First-principles data

- Si(001)-(2×1):H surface with SB steps of the rebonded type, bare only at the reaction site, reaction SiHCl3(g) → SiCl3* + H* (dissociative adsorption) at the two atoms of the upper terrace's last dimer (bare Si and bare Si), 4.73 nm² supercell: HSE06-D3(BJ)//r2SCAN+rVV10 (remark: not checked against measurements) adsorption energy before reaction (negative if bound) -0.50 eV, reaction energy (from the separated reactants to the product) -2.60 eV
- gaseous TaOI, name: iodooxotantalum: ωB97X-D3(BJ) (remark: a ground state's spin is unsure) Hirshfeld charge on the Ta atom 0.52 e, Hirshfeld charge on the O atom -0.38 e, Hirshfeld charge on the I atom -0.14 e, Hirshfeld spin population on the Ta atom 1.93, Hirshfeld spin population on the O atom -0.01, Hirshfeld spin population on the I atom 0.08
- gas-phase reaction WCl5 + Si(OH)(OSiH3)3 → W(OH)Cl4 + SiCl(OSiH3)3, second reactant: a molecular model of a lone silanol; surface modeled: silica: transition-state theory with Eckart tunneling on ωB97M-V//ωB97X-D3(BJ) (remark: not checked against measurements; strong spin-orbit coupling is left out) log10 of the reaction probability per collision (100 °C, high-pressure limit) -11.5, log10 of the reaction probability per collision (200 °C, high-pressure limit) -10.7, log10 of the reaction probability per collision (300 °C, high-pressure limit) -10.2, log10 of the reaction probability per collision (400 °C, high-pressure limit) -9.8
- isolated neutral He–Nb diatomic system, lowest electronic state found, classical scattering, repulsive part of the potential, vs. center-of-mass energy: scalar-relativistic Hartree-Fock (remark: not checked against measurements) momentum-transfer cross section (at 100 eV) 1.66 Å², momentum-transfer cross section (at 300 eV) 0.819 Å², momentum-transfer cross section (at 1000 eV) 0.321 Å², momentum-transfer cross section (at 3000 eV) 0.110 Å²
- Ru(0001) with a quarter monolayer of atomic oxygen adsorbed at hcp hollows in a (2×2) arrangement, surface Ru atom (bonded to 9 Ru, and to I of the adsorbate; 1.2 Å below the adsorbate-free surface's top heavy atom; one of 5 alike) beside reacted SiI4 (split into ISi (on O and Ru) and 3 × I (on Ru)), coverage = 0.99/nm2: r2SCAN+rVV10 (remark: other products may be lower) shortest bond length Ru-Ru 2.57 Å, longest bond length Ru-Ru 2.74 Å, bond length Ru-I (to the adsorbate) 2.75 Å
- Nb(N(CH3)2)3 adsorbed on Si-terminated NbSi2(10-12): optB88-vdW//rev-vdW-DF2 (remark: the same calculation in rev-vdW-DF2 missed its lab check) formation energy (against Nb(s), CH4(g), NH3(g) and H2(g)) 2.21 eV
- gas-phase reaction TeH(OEt) → Te + EtOH: transition-state theory on ωB97M-V//PBE0-D3(BJ) (remark: not checked against measurements; the products need a change of spin) log10 of the high-pressure rate constant in s⁻¹ (200 °C) -5.2, log10 of the high-pressure rate constant in s⁻¹ (300 °C) -2.0, log10 of the high-pressure rate constant in s⁻¹ (400 °C) 0.3
- the reaction NH2N* → NH2* + N* on Ir(111): harmonic transition-state theory on RPBE//rev-vdW-DF2 log10 of the forward rate constant in s⁻¹ (200 °C) 6.3, log10 of the forward rate constant in s⁻¹ (300 °C) 7.5, log10 of the forward rate constant in s⁻¹ (400 °C) 8.3, log10 of the backward rate constant in s⁻¹ (300 °C, per site at unit coverages) 0.3
- gas-phase reaction GeH3(OEt) → GeH2 + EtOH: transition-state theory on CCSD(T)//PBE0-D3(BJ) (remark: not checked against measurements) log10 of the high-pressure rate constant in s⁻¹ (200 °C) -12.4, log10 of the high-pressure rate constant in s⁻¹ (300 °C) -7.9, log10 of the high-pressure rate constant in s⁻¹ (400 °C) -4.6
- HI adsorbed on a bare NiSi(010) slab, Pnma convention with the shortest lattice constant along b, coverage 0.89 per nm², reacted: split into I (on Si) and H (on Si), 1 I-H bond opened: RPBE (remark: not checked against measurements; the thin slab distorts; other products may be lower) reactive adsorption energy from the gas (negative if exothermic) -1.73 eV
- CH$_3$CHO(ads) on W(110): optB88-vdW//rev-vdW-DF2 (remark: the same calculation in rev-vdW-DF2 missed its lab check on binding energies) harmonic free energy of adsorption at 10 Pa (200 °C) -0.81 eV, harmonic free energy of adsorption at 10 Pa (300 °C) -0.54 eV, harmonic free energy of adsorption at 10 Pa (400 °C) -0.26 eV
- CH$_3$CH$_2$CH$_2$C adsorbed on TiN(100) exposing both N and Ti atoms: optB88-vdW//rev-vdW-DF2 (remark: the same calculation in rev-vdW-DF2 missed its lab check) formation energy (against CH4(g) and H2(g)) 3.97 eV
- gas-phase dissociation ZrCl4(NMe3)⁻ → ZrCl4⁻ + NMe3: ωB97M-V//ωB97X-D3(BJ) (remark: not checked against measurements) dissociation energy at 0 K 0.70 eV
- fcc Cu(111) / 3 atomic planes of Ta-terminated WC-type TaN(0001) / fcc Cu(111) junction, bottom-up layer order, 4:3:4 surface meshes in the common cell, largest strain 0.4%, in-plane misorientation of close-packed rows 30° between layers 1 and 2 and 30° between layers 2 and 3, twinned electrodes: r2SCAN + Landauer transport (remark: this method missed its lab check on sharp joins of pure metals; an idealized interface) specific resistance 1.91 fΩ m², mean electron reflection probability 68.1 %, Landauer conductance per area 0.3573 ×10¹⁵ S/m²
- monoclinic (P21/c) Hf$_{0.5}$Zr$_{0.5}$O$_2$ where Ta occupies 6.25% of the cation sites and N occupies 3.12% of the anion sites, stress-free, Hf$_{15}$Zr$_{15}$Ta$_2$O$_{62}$N$_2$ SQS supercell, one configuration: r2SCAN+rVV10 mean static permittivity (at fixed strain) 19.0, lowest principal static permittivity (at fixed strain) 15.5, middle principal static permittivity (at fixed strain) 20.0, highest principal static permittivity (at fixed strain) 21.3
- post-reaction complex of the ligand exchange TaF$_5$ + AlH(CH$_3$)$_2$ → TaHF$_4$ + Al(CH$_3$)$_2$F in the gas phase, 2S+1 = 1: ωB97X-D3(BJ) Al-F distance (bond that the reaction forms) 1.85 Å, Al-F Mayer bond order (bond that the reaction forms) 0.51
- O interstitial in amorphous In-Ga-Zn-O (In:Ga:Zn = 4:2:3), site where the 0 charge state forms a peroxide anion, each O coordinated to two In, at 2.11 and 2.29 Å for one O and 2.17 and 2.21 Å for the other: HSE06 hybrid DFT (remark: a learned potential made the glass; not checked against measurements, and a related check on crystals missed; the RPA puts such levels lower in energy; one site in one model) transition level below conduction band (0/-2) 0.55 eV
- amorphous In-Ga oxide (In:Ga = 1:1), Ga atom (bonded to 4 O; 3.29 Å from the defect) at interstitial H (charge +1; as a hydroxyl; nearest metals In at 2.7 Å, In at 2.7 Å, In at 2.9 Å, Ga at 2.9 Å and In at 3.0 Å): HSE06 on r2SCAN geometries (remark: such values missed their lab check; a learned potential made the glass) quadrupole coupling C_Q of ⁷¹Ga -16.4 MHz
- Mg in place of Al at the 180° domain wall on (21-30) in wurtzite AlN, an IDB* with a kink every 2½ cells, whose step moves those kinks, at -2% biaxial strain across the polar axis, charge -1, one defect per 81 Å² of wall: r2SCAN+rVV10 (remark: not checked against measurements) barrier for the same area of wall without the defect 1.251 eV
- Ru$_2$Al$_3$ in #139, antisite mixing between the sublattices, long-range order parameter S = 0.90, with 1 fully ordered and 0 fully disordered: DFT (PBEsol) (remark: run without spin, though such a defect may be magnetic) density of states at the Fermi level 0.38 states/(eV atom), energy above the perfect crystal 0.083 eV/atom
- Mo(110) (clean surface), ordered monolayer of the thiol C12H23F3S (R-SH → RS* + ½ H2, R = 12,12,12-trifluorododecyl), molecular coverage 4.09 nm⁻², 2 per periodic cell: rev-vdW-DF2 (remark: this kind of calculation missed its lab check) monolayer thickness (from the uncoated surface's top atom to the molecules', not counting H) 14.7 Å
- alpha-SnO, Re on the Sn site, dopant-favourable growth limit, (Δμ_Re, Δμ_Sn) = (0, 0) eV with respect to the elements: r2SCAN+rVV10 with HSE06 band edges (remark: an unsure finite-size correction; the defect may not keep this charge in a larger cell; not checked against measurements) formation energy with Fermi level at valence band top (charge +2) 4.05 eV
- O vacancy near the (0001)-oriented 4H-SiC/Al$_2$O$_3$ interface, 3.4 Å into the amorphous Al2O3 from interface 1, the Si face, (0001), of 4H-SiC against Al2O3, at a site bonded to 3 Al, Fermi level at the VBM of 4H-SiC, against O2 molecules: HISS (remark: one site in one model; includes a wider rearrangement of the stack; not converged with the cell's size; a lower structure may be missing; not checked against measurements) formation energy (charge +2) 2.23 eV
- alpha-quartz SiO$_2$, gold incorporated on the silicon sublattice (AuSi), charge +1, spin 1, about C1 symmetry, nucleus: O with 1 Si at 1.65 Å and 1 Au at 1.87 Å, 1.87 Å from the atom with the most spin, the higher in isotropic coupling's size of 2 such: PBEsol on HSE06 geometries isotropic ¹⁷O hyperfine coupling a -5.63 MHz, axial ¹⁷O hyperfine coupling b (A∥ = a + 2b) -22.5 MHz, quadrupole coupling eQVzz/h of ¹⁷O 7.04 MHz, net spin on the atom (in its Voronoi cell) 0.298 electrons